compound & space group & theory & result \\
\hline
Li4Ni3Mn(PO4)4 & Pm & r2SCAN+U & electrons per atom (filled shells, O 2p) 5.1; band centre from the valence band top (filled shells, O 2p) -4.27 eV \\
La2YRu & Pnma & DFT (r2SCAN) & electrons per atom (filled shells, Ru 4d) 7.4; band centre from the Fermi level (filled shells, Ru 4d) -2.07 eV \\
monoclinic (Br$_{5}$)(AsF$_{6}$) & C2/c, No. 15 & r2SCAN+rVV10 & electrons per atom (filled shells, F 2p) 5.6; band centre from the valence band top (filled shells, F 2p) -3.94 eV \\
inverse Heusler Fe$_{2}$CoGe & - & DFT (r2SCAN) & electrons per atom (filled shells, Fe 3d) 6.8; band centre from the Fermi level (filled shells, Fe 3d) -2.56 eV; electrons per atom (filled shells, Co 3d) 7.9; band centre from the Fermi level (filled shells, Co 3d) -2.25 eV; electrons per atom (filled shells, Ge 4s) 1.4; band centre from the Fermi level (filled shells, Ge 4s) -10.21 eV \\
orthorhombic ScRuCuAl & Pmmm, No. 47 & DFT (r2SCAN) & electrons per atom (filled shells, Al 3p) 2.4; band centre from the Fermi level (filled shells, Al 3p) -3.32 eV \\
cubic Sc$_{6}$Rh$_{7}$Ga$_{16}$ & Fm$\bar{3}$m, No. 225 & DFT (r2SCAN) & electrons per atom (filled shells, Sc 3d) 1.9; band centre from the Fermi level (filled shells, Sc 3d) -2.13 eV; electrons per atom (filled shells, Rh 4d) 8.4; band centre from the Fermi level (filled shells, Rh 4d) -3.06 eV; electrons per atom (filled shells, Ga 4s) 1.1; band centre from the Fermi level (filled shells, Ga 4s) -7.21 eV \\
orthorhombic K$_{2}$PbSnS$_{4}$ & Pmn2$_{1}$, No. 31 & r2SCAN+rVV10 & electrons per atom (filled shells, K 3p) 6.0; band centre from the valence band top (filled shells, K 3p) -12.77 eV; electrons per atom (filled shells, Pb 6s) 1.9; band centre from the valence band top (filled shells, Pb 6s) -6.73 eV; electrons per atom (filled shells, Pb 6p) 1.6; electrons per atom (filled shells, Sn 5s) 1.2 \\
tetragonal MgRuGe & P4/nmm, No. 129 & DFT (r2SCAN) & electrons per atom (filled shells, Ru 4d) 7.7; band centre from the Fermi level (filled shells, Ru 4d) -2.14 eV; electrons per atom (filled shells, Ge 4s) 1.5; band centre from the Fermi level (filled shells, Ge 4s) -8.90 eV; electrons per atom (filled shells, Ge 4p) 3.3; band centre from the Fermi level (filled shells, Ge 4p) -3.19 eV \\
orthorhombic BiCu$_{2}$O$_{2}$(PO$_{4}$) & Pnma, No. 62 & r2SCAN+U & electrons per atom (filled shells, Bi 6s) 1.8; band centre from the valence band top (filled shells, Bi 6s) -8.08 eV; electrons per atom (filled shells, Bi 6p) 1.3; band centre from the valence band top (filled shells, Bi 6p) -3.47 eV; electrons per atom (filled shells, Cu 3d) 9.2; band centre from the valence band top (filled shells, Cu 3d) -3.28 eV \\
cubic ScPdCuAu & F$\bar{4}$3m, No. 216 & DFT (r2SCAN) & electrons per atom (filled shells, Au 5d) 9.6; band centre from the Fermi level (filled shells, Au 5d) -5.32 eV \\
Sc4GaGeO & Cmcm & DFT (r2SCAN) & electrons per atom (filled shells, Ge 4s) 1.4; band centre from the Fermi level (filled shells, Ge 4s) -8.79 eV; electrons per atom (filled shells, Ge 4p) 3.4; band centre from the Fermi level (filled shells, Ge 4p) -2.50 eV; electrons per atom (filled shells, O 2p) 4.9; band centre from the Fermi level (filled shells, O 2p) -6.94 eV \\
monoclinic Na$_{3}$Pb$_{2}$NbS$_{6}$ & C2/m, No. 12 & DFT (r2SCAN) & electrons per atom (filled shells, Pb 6s) 1.9; band centre from the valence band top (filled shells, Pb 6s) -7.04 eV; electrons per atom (filled shells, Pb 6p) 1.6; electrons per atom (filled shells, Nb 4d) 3.7; electrons per atom (filled shells, S 3p) 4.8; band centre from the valence band top (filled shells, S 3p) -2.66 eV \\